DFT results

At the hybrid DFT (HSE06) level, Ge_W defect in a free-standing 2H-WSe2 monolayer (remark: such values missed their lab check) shows a transition level ε(−1/−2) measured from the VBM of 1.88 eV, a transition level ε(−1/−2) measured down from the CBM of 0.19 eV and a defect level ε(-1/-2) with respect to the vacuum level of -3.59 eV.
At the hybrid DFT (HSE06) level, Ni on Ge's site in rutile GeO2 [P42/mnm] (in its lowest form at each charge) (remark: not checked against measurements) shows a transition level ε(−1/−2) measured from the VBM of 2.25 eV, a pressure coefficient of the (-1/-2) charge transition level with respect to the valence band edge of 26 meV/GPa and a d(EC − ET)/dp, -1/-2 level of 27 meV/GPa.
According to G₀W₀@r2SCAN + r2SCAN relaxation energies, the point defect Na_i in c-boron nitride (remark: the carriers may be the host's own; a lower state may be missing; the host's gap may be too narrow; not converged with the cell's size; not checked against measurements) has a transition level ε(+1/0) measured from the VBM of 5.34 eV.
At the dielectric-dependent range-separated hybrid r2SCAN level, Se-substitutional Sn in freestanding ML 1T-PtSe2 (remark: an unsure charge correction; such values missed their lab check) shows a transition level ε(+2/+1) measured from the VBM of -0.19 eV, a transition level ε(+2/+1) measured down from the CBM of 2.66 eV and a defect level ε(+2/+1) with respect to the vacuum level of -6.63 eV.
According to DD-RSH-CAM, interstitial H in monoclinic HfO2 [P21/c] (remark: a lower state may be missing; this method missed its lab check) has a transition level ε(+1/−1) measured from the VBM of 4.81 eV and a transition level ε(+1/−1) measured down from the CBM of 1.97 eV.
At the DD-RSH-CAM level, the point defect Ru_i in α-aluminum fluoride (remark: a lower state may be missing; less sure for a partly filled d or f shell; the host's gap may be too wide; this method missed its lab check) shows a transition level ε(+2/+1) measured from the VBM of 6.83 eV, a transition level ε(+2/+1) measured down from the CBM of 8.69 eV, a transition level ε(+1/−1) measured from the VBM of 12.43 eV, a transition level ε(+1/−1) measured down from the CBM of 3.09 eV, a transition level ε(−1/−2) measured from the VBM of 13.43 eV and a transition level ε(−1/−2) measured down from the CBM of 2.08 eV.
According to HISS, the point defect Au_Si in beta-silicon nitride (μ_tot(q = +1) = 2 μB, μ_tot(q = 0) = 1 μB) (remark: the spin is unsure; this method missed its lab check) has a transition level ε(+1/0) measured from the VBM of 0.67 eV and a transition level ε(+1/0) measured down from the CBM of 5.95 eV.
According to HISS, Sb on Si's site next to interstitial Cl in diamond cubic Si [Fd-3m] (net spin 1 μB at charge +1 and 0 μB at charge 0, in a metastable form at charge +1) (remark: it has rearranged away from the named sites; one charge is never the lowest (negative U); the pair isn't bound at some charges; this method missed its lab check) has a transition level ε(+1/0) measured from the VBM of 0.66 eV and a transition level ε(+1/0) measured down from the CBM of 0.76 eV.
According to hybrid DFT (HSE06), Sn-substitutional Pb in freestanding ML 1T-SnS2 (remark: one charge is never the lowest in HSE06 (negative U); a charge is only barely stable; such values missed their lab check) has a transition level ε(+2/+1) measured from the VBM of 0.40 eV, a transition level ε(+2/+1) measured down from the CBM of 2.13 eV and a defect level ε(+2/+1) with respect to the vacuum level of -7.05 eV.
According to r2SCAN with HSE06 band edges, interstitial Zn in cubic Y2O3 [Ia-3] (remark: a lower state may be missing; the guest may have taken a host atom's site; a charge may not be stable; the host's gap may be too narrow) has a transition level ε(−1/−2) measured from the VBM of 4.99 eV and a transition level ε(−1/−2) measured down from the CBM of 0.67 eV.
At the hybrid DFT (HSE06) level, the point defect Cu_Si in α-quartz silica [P3221, #154] (μ_tot(q = +1) = 4 μB, μ_tot(q = 0) = 3 μB) (remark: the same atoms are lower as another defect) shows a transition level ε(+1/0) measured from the VBM of 0.68 eV and a transition level ε(+1/0) measured down from the CBM of 7.15 eV.
According to DD-RSH-CAM, Zr on Mo's site in 3R-MoS2 [R3m] (remark: less sure for a partly filled d or f shell) has a transition level ε(−1/−2) measured from the VBM of 0.57 eV and a transition level ε(−1/−2) measured down from the CBM of 0.81 eV.
According to HISS, B on Si's site next to a vacancy of Ge in zinc-blende SiGe [F-43m] (an ordered alloy, net spin 0 μB at charge -1 and 1 μB at charge -2) (remark: the same atoms are lower as another defect; the spin is unsure; the pair isn't bound at some charges; this method missed its lab check) has a transition level ε(−1/−2) measured from the VBM of 1.12 eV and a transition level ε(−1/−2) measured down from the CBM of 0.23 eV.
According to G₀W₀@r2SCAN + r2SCAN+rVV10 relaxation energies, the point defect La_W in 2H-tungsten disulfide [P63/mmc, #194] (remark: not converged with the cell's size; less sure for a partly filled d or f shell; a charge may not be stable; not checked against measurements) has a transition level ε(−2/−3) measured from the VBM of 1.53 eV.
According to DFT (r2SCAN), the Sn_Ga–v_O complex in monoclinic IGZO [P2/m, #10] (cation-ordered structure, lowest-energy configuration for each charge state) (remark: the pair may not be bound; its two charges lie on unlike sites or axes; not checked against measurements) has a transition level ε(+3/+1) measured from the VBM of 0.10 eV, a pressure coefficient of the (+3/+1) charge transition level with respect to the valence band edge of -51 meV/GPa and a d(EC − ET)/dp, +3/+1 level of 71 meV/GPa.
According to DD-RSH-CAM + a hydrogenic model with r2SCAN's band mass, Se on P's site in In4AsP3 [P-43m] (an ordered alloy) (remark: this method missed its lab check) has a transition level ε(+1/0) measured from the VBM of 1.18 eV and a transition level ε(+1/0) measured down from the CBM of 0.00 eV.